low-density amorphous form of SiO₂, one N2 molecule | rev-vdW-DF2 on r2SCAN+rVV10 geometries (remark: not checked against measurements; the glass is a bond-switching model; in some cells one of the path's saddles is unconfirmed, so the barrier may be too low, or the top is approximate, as no saddle converged, or what the saddle joins is unconfirmed, or the barrier is only a lower bound for its path) | overall permeation barrier along the optimal minimum-energy path (MEP) through the glass, referenced to the isolated gas species (5-cell median) -0.01 eV | median Ea for diffusion (highest transition state on the easiest route through the glass vs. the most stable site, n = 5 cells) 0.25 eV
OSG (SiCOH) with two methyl groups per three Si atoms (modeled as Si₂₇C₁₈O₄₅H₅₄), one Ne atom, at the bottleneck of one simulation cell, centered 2.07 Å from the nearest atom of the unperturbed glass, shortest guest–host contact Ne···H 2.48 Å | r2SCAN on r2SCAN+rVV10 geometries (remark: not checked against measurements; the glass is a bond-switching model) | overall permeation barrier along the optimal minimum-energy path (MEP) through the glass, referenced to the isolated gas species 0.04 eV | overall diffusion barrier along the optimal minimum-energy path (MEP) through the glass, referenced to the lowest-energy site 0.07 eV